Simulation summary

crystal & case & theory & remark & result \\
\hline
CCC* dissociation into C2* and C* on Ru(10-15) & - & rev-vdW-DF2 & - & C–C distance at the transition state (breaking bond) 1.91 angstrom; modulus of the imaginary harmonic frequency of the transition structure on a rigid slab 514 1/cm; Q_ads^TS (Bader, net) -1.36 e; ZPE difference between transition state and initial state -0.07 eV \\
interstitial H in amorphous InGaZnO4 (cooled at 3 K/ps) & charge +1, as a hydroxyl whose O is bonded to Ga at 1.90 Å, Ga at 2.03 Å, with the next O 1.84 Å from H & r2SCAN & a learned potential made the glass; this method's wavenumbers just missed their lab check & harmonic O-H stretching frequency 3474 1/cm; bond length d(O-H) 0.978 angstrom; net charge on H by Bader partitioning 0.62 e \\
layered perovskite Sr3Ti2O7 (Ruddlesden-Popper) with 1 La and 1 Na in place of Sr for every 2 formula units & lowest arrangement found, stress-free, space group P1, the ideal Ruddlesden-Popper cell's axes a ≤ b, single domain at 0 K and fixed strain & LDA & the same calculation in r2SCAN+rVV10 missed its lab check; the cell is polar, so this may be a frozen ferroelectric's response & mean zero-frequency dielectric permittivity ε(0) 69.2; static dielectric constant along a 97.2; zero-frequency dielectric constant for E ∥ b 89.4; static dielectric constant along c 21.1 \\
aqueous conversion of [WO2(OH)2(H2O)2] (distorted octahedral, singlet) to [WO2(OH)2] (tetrahedral, singlet) & atom balance closed with H2O(liq) & r²SCAN-D4/SMD//B3LYP-D4 with no outer waters & not checked against measurements & standard Gibbs energy change at 25 °C 8.2 kJ mol⁻¹ \\
a-InZnO (In:Zn = 2:1) & O atom (bonded to 4 In; 3.84 Å from the defect) at an O vacancy (charge 0; the missing O was bonded to 2 In and 2 Zn; nearest metals In at 1.7 Å, Zn at 2.2 Å, In at 2.4 Å, Zn at 2.6 Å and Zn at 3.3 Å) & LAK on r²SCAN geometries & such values missed their lab check; a learned potential made the glass & oxygen-17 quadrupolar coupling C_Q -1.17 MHz \\
gas-phase reaction W(NtBu)2H(NMe2) → W(NtBu)2 + HNMe2 & - & CCSD(T)//PBE0-D3(BJ) & not checked against measurements & ΔH(298 K) of reaction 314.1 kJ mol⁻¹ \\
hydroxylated m-ZrO2(-111) surface at a bridging OH coverage of 4.5 nm⁻² & band of the bend of OH bonded to two Zr (the 3rd highest in wavenumber of 4 such; one mode per cell) at the reacting site after the step O-H* + MoO2Cl2 → O-MoO2Cl* + HCl, in-plane cell area of 1.3 nm² & r²SCAN+rVV10 & not checked against measurements; the product may have lower forms & infrared intensity per cell for polarization perpendicular to the surface 6.3 km/mol \\
free pair of neutral neon and arsenic atoms & lowest state found, referenced to the free atoms & scalar-relativistic Hartree-Fock & not checked against measurements & pair potential V(r) at r = 1 Å 52.45 eV; pair potential V(r) at r = 1.1 Å 32.85 eV; pair potential V(r) at r = 1.2 Å 21.32 eV; pair potential V(r) at r = 1.3 Å 14.41 eV; pair potential V(r) at r = 1.4 Å 10.17 eV; pair potential V(r) at r = 1.5 Å 7.512 eV \\
(01-12) GaF3 at the fivefold site & ligand transfer F* + SiCl2(CH3)2 → Cl* + SiFCl(CH3)2, which hands Cl to a top Ga atom (originally bonded to 5 F), surface area of 2.01 nm² per cell & transition-state theory on HSE06-D3(BJ)//r²SCAN+rVV10 & r2SCAN+rVV10 missed its lab check on barriers & log10 of the reaction rate per free site (s⁻¹) from the gas at 1 Torr and 250 °C 3.9; log10 of the reaction rate per free site (s⁻¹) from the gas at 1 Torr and 350 °C 3.3; base-10 logarithm of the forward rate constant in s⁻¹ at 150 °C, with the adsorbed state as the initial state 6.4; base-10 logarithm of the forward rate constant in s⁻¹ at 250 °C, with the adsorbed state as the initial state 7.5; base-10 logarithm of the forward rate constant in s⁻¹ at 350 °C, with the adsorbed state as the initial state 8.3 \\
free pair of neutral phosphorus and vanadium atoms & lowest state found, referenced to the free atoms & scalar-relativistic CCSD(T) & not checked against measurements & pair potential V(r) at r = 1 Å 66.14 eV; pair potential V(r) at r = 1.2 Å 25.91 eV; pair potential V(r) at r = 1.3 Å 16.18 eV; pair potential V(r) at r = 1.4 Å 9.643 eV; pair potential V(r) at r = 1.5 Å 4.903 eV; pair potential V(r) at r = 1.6 Å 1.708 eV \\
the aqueous cleavage of the Si-O bond of Si(NH2)(OH)2-OSiH3 (a cluster model of silicon oxynitride) by HF & 3 further explicit waters, etchant at 1 mol/L, associative path & ωB97M-V/SMD//B3LYP-D4 & this method missed its lab check; probably overstates the barrier, as another protonated group would leave first & gas-phase electronic contribution to ΔG‡ at 25 °C 74.7 kJ mol⁻¹; continuum solvation contribution to ΔG‡ at 25 °C 0.3 kJ mol⁻¹; zero-point correction to the Gibbs free energy barrier at 25 °C -11.0 kJ mol⁻¹; thermal enthalpy term ΔH‡_therm of the Gibbs energy of activation at 25 °C -6.8 kJ mol⁻¹; −TΔS‡ at 25 °C 18.3 kJ mol⁻¹ \\
bismuth-doped Si3Ge (P-4m2) with [Bi_Si] = 1.5×10²¹ cm⁻³ (4.17% of that sublattice) & ordered alloy, periodic array of neutral dopants, site beside 2 Si and 2 Ge, at the undoped r2SCAN lattice, site symmetry mm2, no spin-orbit coupling & HSE06 on r²SCAN geometries & not checked against measurements; another form is close in energy, and other methods may prefer it; the sampled k-points may miss some valleys & Fermi level position above the CBM 0.463 eV \\
monoclinic hafnium(IV) oxide & Pb-for-Hf substitution, charge -2, atom: Hf with 7 O at 1.95 to 2.26 Å, 4.0 Å from the defect & HSE06 ΔSCF on r²SCAN geometries & such values missed their lab check, which had only other elements; the frozen core may make Hf's shifts 10 to 20% too large & Hf 4f core-level binding energy shift from the defect-free crystal -0.62 eV \\
(101) surface of α-cristobalite SiO2 with 4.9 Q³ silanols/nm² & band of the skeletal bend at Mo bonded to three N and O (mixed with the skeletal bend at C bonded to three C and N; Mo-N stretch of N bonded to C and Mo; the higher in wavenumber of 2 such; one mode per cell) at the reacting site after the step O-H* + Mo(NtBu)2(NMe2)2 → O-Mo(NtBu)2(NMe2)* + HNMe2, in-plane cell area of 1.6 nm² & rev-vdW-DF2 & such values missed their lab check in r2SCAN+rVV10; the product may have lower forms & band position (harmonic approximation) 624 1/cm \\
*CH2OH → *CHOH + *H on C54-TiSi2(111) (Si-terminated) & - & RPBE//rev-vdW-DF2 & - & energy barrier for the surface reaction from the adsorbed initial state 0.87 eV \\
gaseous Ir(hfac)(CO)2 & 10 Pa in 100 Pa of N2, hfac: hexafluoroacetylacetonate & unimolecular rate theory on ωB97M-V//PBE0-D3(BJ) & this method missed its lab check on main-group rates & upper-limit log10 k_tot (k_tot in s⁻¹), single-step unimolecular dissociation, all channels, 100 °C -20.0; upper-limit log10 k_tot (k_tot in s⁻¹), single-step unimolecular dissociation, all channels, 200 °C -11.9; upper-limit log10 k_tot (k_tot in s⁻¹), single-step unimolecular dissociation, all channels, 300 °C -6.6; upper-limit log10 k_tot (k_tot in s⁻¹), single-step unimolecular dissociation, all channels, 400 °C -2.9; lower bound on decomposition temperature T_dec, defined by a total one-step unimolecular rate of 0.01 s⁻¹ 430 °C \\